a-InGaZnO$_{4}$ cooled at a rate of 270 × 10¹² K/s, O atom (neighbours Ga at 1.87 Å (which has 4 O), Zn at 1.95 Å (4 O), Zn at 2.01 Å (5 O), Zn at 2.43 Å (5 O)), defect-free, quenched sample 6, 1 eV broadening, energy scale calibrated to ZnO's measured peak / r2SCAN with a full core hole (remark: such values missed their lab check; a learned potential made the glass) / oxygen K-edge XAS onset (0.25 Mb cross-section threshold): 532.24 eV / E$_{centroid}$ (O K-edge XAS, 528–548 eV): 538.40 eV / energy position E$_{max}$ of the only O K-edge XAS maximum: 534.9 eV
a-Ga-Zn-O (cation ratio Ga:Zn = 5:1), O atom (neighbours Ga at 1.83 Å (which has 4 O), Ga at 1.96 Å (5 O), Ga at 1.97 Å (5 O)), defect-free, quenched sample 7, 1 eV broadening, energy scale calibrated to ZnO's measured peak / r2SCAN with a full core hole (remark: such values missed their lab check; a learned potential made the glass) / oxygen K-edge XAS onset (0.25 Mb cross-section threshold): 532.11 eV / E$_{centroid}$ (O K-edge XAS, 528–548 eV): 539.11 eV / photon energy of the 1st of 3 absorption maxima at the oxygen K edge: 534.0 eV / O K-edge absorption peak energy (2nd of 3 peaks): 540.9 eV / O K-edge XAS peak energy E$_{peak}$ (3rd of 3): 544.7 eV
amorphous In-Ga-Zn-O (In:Ga:Zn = 1:4:1), O atom (neighbours Ga at 1.80 Å (which has 4 O), Ga at 1.81 Å (4 O)), defect-free, quenched sample 4, rearranged to a lower form, 1 eV broadening, energy scale calibrated to ZnO's measured peak / LAK with a full core hole on r2SCAN geometries (remark: such values missed their lab check; a learned potential made the glass) / oxygen K-edge XAS onset (0.25 Mb cross-section threshold): 532.01 eV / E$_{centroid}$ (O K-edge XAS, 528–548 eV): 538.42 eV / photon energy of the 1st of 3 absorption maxima at the oxygen K edge: 534.6 eV / O K-edge absorption peak energy (2nd of 3 peaks): 537.6 eV / O K-edge XAS peak energy E$_{peak}$ (3rd of 3): 543.4 eV
amorphous Ga-Zn oxide (Ga:Zn = 2:1), mean spectrum of 8 random O atoms, defect-free, quenched sample 7, 1 eV broadening, energy scale calibrated to ZnO's measured peak / r2SCAN with half a core hole (remark: such values missed their lab check; a learned potential made the glass) / oxygen K-edge XAS onset (0.25 Mb cross-section threshold): 532.75 eV / E$_{centroid}$ (O K-edge XAS, 528–548 eV): 539.31 eV / energy position E$_{max}$ of the only O K-edge XAS maximum: 537.4 eV
amorphous In-Ga-Zn oxide (In:Ga:Zn = 2:2:1), O atom (neighbours In at 2.04 Å (which has 5 O), In at 2.09 Å (5 O), Zn at 2.31 Å (6 O), In at 2.37 Å (6 O)), defect-free, quenched sample 6, 1 eV broadening, energy scale calibrated to ZnO's measured peak / r2SCAN with half a core hole (remark: such values missed their lab check; a learned potential made the glass) / oxygen K-edge XAS onset (0.25 Mb cross-section threshold): 530.95 eV / E$_{centroid}$ (O K-edge XAS, 528–548 eV): 538.40 eV / photon energy of the 1st of 3 absorption maxima at the oxygen K edge: 533.4 eV / O K-edge absorption peak energy (2nd of 3 peaks): 537.9 eV / O K-edge XAS peak energy E$_{peak}$ (3rd of 3): 542.9 eV
a-In$_{2}$O$_{3}$, O atom (neighbours In at 2.14 Å (which has 5 O), In at 2.15 Å (6 O), In at 2.21 Å (5 O), In at 2.38 Å (6 O); 2.42 Å from the defect) at an O vacancy (charge 0; the missing O was bonded to 4 In; nearest metals In at 2.0 Å, In at 2.2 Å, In at 2.5 Å, In at 2.5 Å and In at 3.4 Å), 1 eV broadening, energy scale calibrated to ZnO's measured peak / r2SCAN with half a core hole (remark: such values missed their lab check; a learned potential made the glass; it may ionize in a larger cell) / oxygen K-edge XAS onset (0.25 Mb cross-section threshold): 530.28 eV / E$_{centroid}$ (O K-edge XAS, 528–548 eV): 538.15 eV / photon energy of the 1st of 3 absorption maxima at the oxygen K edge: 533.4 eV / O K-edge absorption peak energy (2nd of 3 peaks): 535.5 eV / O K-edge XAS peak energy E$_{peak}$ (3rd of 3): 539.3 eV
a-In-Zn-O (cation ratio In:Zn = 1:1), O atom (neighbours Zn at 1.93 Å (which has 4 O), Zn at 2.05 Å (5 O), Zn at 2.05 Å (6 O), In at 2.12 Å (6 O)), defect-free, quenched sample 6, 1 eV broadening, energy scale calibrated to ZnO's measured peak / LAK with a full core hole on r2SCAN geometries (remark: such values missed their lab check; a learned potential made the glass) / oxygen K-edge XAS onset (0.25 Mb cross-section threshold): 531.98 eV / E$_{centroid}$ (O K-edge XAS, 528–548 eV): 538.60 eV / photon energy of the 1st of 2 absorption maxima at the oxygen K edge: 534.9 eV / O K-edge absorption peak energy (2nd of 2 peaks): 538.2 eV
a-In-Zn-O (cation ratio In:Zn = 1:2), O atom (neighbours Zn at 1.93 Å (which has 4 O), Zn at 2.01 Å (5 O), Zn at 2.10 Å (4 O), In at 2.14 Å (5 O); 2.03 Å from the defect) at an O vacancy (charge +2; the missing O was bonded to 2 In and 2 Zn; nearest metals In at 2.4 Å, In at 2.4 Å, Zn at 2.5 Å, Zn at 2.5 Å and Zn at 2.8 Å), 1 eV broadening, energy scale calibrated to ZnO's measured peak / LAK with a full core hole on r2SCAN geometries (remark: such values missed their lab check; a learned potential made the glass; includes a lasting rearrangement of the glass) / oxygen K-edge XAS onset (0.25 Mb cross-section threshold): 531.82 eV / E$_{centroid}$ (O K-edge XAS, 528–548 eV): 538.13 eV / photon energy of the 1st of 2 absorption maxima at the oxygen K edge: 533.7 eV / O K-edge absorption peak energy (2nd of 2 peaks): 536.5 eV
a-In-Ga-O (cation ratio In:Ga = 2:1), O atom (neighbours Ga at 2.02 Å (which has 5 O), Ga at 2.02 Å (5 O), In at 2.11 Å (5 O), In at 2.36 Å (6 O); 3.03 Å from the defect) at an O vacancy (charge 0; the missing O was bonded to 2 In and 2 Ga; nearest metals In at 1.8 Å, Ga at 1.8 Å, In at 2.1 Å, Ga at 2.3 Å and Ga at 3.7 Å), 1 eV broadening, energy scale calibrated to ZnO's measured peak / r2SCAN with a full core hole (remark: such values missed their lab check; a learned potential made the glass) / oxygen K-edge XAS onset (0.25 Mb cross-section threshold): 531.70 eV / E$_{centroid}$ (O K-edge XAS, 528–548 eV): 538.59 eV / photon energy of the 1st of 3 absorption maxima at the oxygen K edge: 533.4 eV / O K-edge absorption peak energy (2nd of 3 peaks): 537.9 eV / O K-edge XAS peak energy E$_{peak}$ (3rd of 3): 540.3 eV
a-In-Ga-O (cation ratio In:Ga = 1:2), O atom (neighbours Ga at 1.88 Å (which has 5 O), Ga at 1.90 Å (4 O), Ga at 1.92 Å (4 O)), defect-free, quenched sample 4, 1 eV broadening, energy scale calibrated to ZnO's measured peak / LAK with a full core hole on r2SCAN geometries (remark: such values missed their lab check; a learned potential made the glass) / oxygen K-edge XAS onset (0.25 Mb cross-section threshold): 532.62 eV / E$_{centroid}$ (O K-edge XAS, 528–548 eV): 538.52 eV / photon energy of the 1st of 3 absorption maxima at the oxygen K edge: 535.0 eV / O K-edge absorption peak energy (2nd of 3 peaks): 539.8 eV / O K-edge XAS peak energy E$_{peak}$ (3rd of 3): 544.5 eV
a-In-Zn-O (cation ratio In:Zn = 2:1), O atom (neighbours In at 2.10 Å (which has 5 O), In at 2.12 Å (4 O), Zn at 2.18 Å (4 O), In at 2.27 Å (5 O); 2.89 Å from the defect) at an O vacancy (charge 0; the missing O was bonded to 3 In and 1 Zn; nearest metals In at 1.2 Å, In at 2.2 Å, In at 2.4 Å, Zn at 2.6 Å and In at 3.6 Å), 1 eV broadening, energy scale calibrated to ZnO's measured peak / r2SCAN with half a core hole (remark: such values missed their lab check; a learned potential made the glass; it may ionize in a larger cell) / oxygen K-edge XAS onset (0.25 Mb cross-section threshold): 531.21 eV / E$_{centroid}$ (O K-edge XAS, 528–548 eV): 537.96 eV / photon energy of the 1st of 4 absorption maxima at the oxygen K edge: 533.2 eV / O K-edge absorption peak energy (2nd of 4 peaks): 535.7 eV / O K-edge XAS peak energy E$_{peak}$ (3rd of 4): 538.2 eV / O K-edge NEXAFS peak position (4th of 4): 545.8 eV
a-In-Zn-O (cation ratio In:Zn = 1:5), O atom (neighbours Zn at 1.91 Å (which has 4 O), Zn at 1.96 Å (3 O), Zn at 2.03 Å (4 O), In at 2.16 Å (5 O); 2.51 Å from the defect) at an O vacancy (charge 0; the missing O was bonded to 1 In and 3 Zn; nearest metals Zn at 1.7 Å, Zn at 1.7 Å, Zn at 1.7 Å, In at 2.5 Å and In at 3.4 Å), 1 eV broadening, energy scale calibrated to ZnO's measured peak / r2SCAN with half a core hole (remark: such values missed their lab check; a learned potential made the glass) / oxygen K-edge XAS onset (0.25 Mb cross-section threshold): 531.55 eV / E$_{centroid}$ (O K-edge XAS, 528–548 eV): 538.78 eV / photon energy of the 1st of 2 absorption maxima at the oxygen K edge: 535.2 eV / O K-edge absorption peak energy (2nd of 2 peaks): 537.7 eV